Calculations on AgBaAsSe3 in C2/m with r²SCAN+rVV10 yield a Vzz(Ag) of -9.61 ×10²¹ V/m², an asymmetry parameter of the electric field gradient at Ag of 0.95, a Vzz(Ba) of -6.65 ×10²¹ V/m², an asymmetry parameter of the electric field gradient at Ba of 0.22, a Ba NQCC (absolute value) of 38.0 MHz and a maximum barium nuclear quadrupole resonance (NQR) frequency of 19.1 MHz.
Calculations on YPd4Ga2Al intermetallic in R-3m with r2SCAN yield a maximum ρλ over the transport axes of 17.7 ×10⁻¹⁶ Ω m².
With r2SCAN, we obtain for the bismuth copper sulfide BiCuS in Pnma an avg. Bader vol. (Bi) of 32.1 Å³, an avg. Bader vol. (Cu) of 15.3 Å³ and an avg. Bader vol. (S) of 24.3 Å³.
With r²SCAN + spin-orbit coupling, we obtain for cubanite (Fe2CuS3) an orbital magnetic moment of iron with spins along c of 0.043 Bohr magnetons and an orbital magnetic moment of iron with spins along the b axis of 0.037 Bohr magnetons.